Calculated properties

[LDA] OsGe2 (C2/m), isolated Ga impurity: solution energy of Ga relative to its pure element = -0.50 eV, gallium solution energy E_sol at saturation = -0.17 eV, misfit volume of Ga = -0.4 Å3, heat of solution at saturation minus that from the element = 0.33 eV
[r²SCAN] PbZn2GeO6 (R3): net spin moment = 0.00 μ_B/atom
[r2SCAN+rVV10] Ba2La8Al2Sb2O3 (P4/mmm): net spin moment = 0.00 μ_B/atom
[r2SCAN+rVV10] Cs3TaO4 (P213): E_form = -2.47 eV/atom
[r²SCAN] CoNi6N (R-3): volume per atom = 10.2 Å³/atom
[r²SCAN] Sr3Ir2O9 (R-3c): E_form = -1.86 eV/atom
[r²SCAN] Li3In17N18 (Pm): E_form = -0.14 eV/atom
[r²SCAN] TiMnAl (Imma), (011) facet: surface energy = 1.93 J/m2
[r²SCAN] NbV3O10 (Pmn21): modulus of rigidity = 27 GPa, elastic modulus = 66 GPa
[r²SCAN] TaRuSi (Pnma), (112) facet: work function = 4.64 eV
[r2SCAN+rVV10] Sc3TaC3 (I4132): net spin moment = 0.06 μ_B/atom
[PBEsol] SnV2CS2 (P-3m1): net spin moment = 0.00 μ_B/atom
[r²SCAN] Nb10ZnAl4 (I4/m): volume per atom = 17.3 Å³/atom
[r2SCAN+U] ZnCoVO4 (Imma): calculated density = 5.39 g/cc, energy relative to competing phases = 1 meV per atom
[HSE06] NaReN2 (P63/mmc): calculated lowest direct bandgap = 2.65 eV, calculated band-gap energy (incl. SOC) = 0.69 eV
[r²SCAN] Lu6Os6Ga16Si (Fm-3m): modulus of rigidity = 73 GPa, elastic modulus = 181 GPa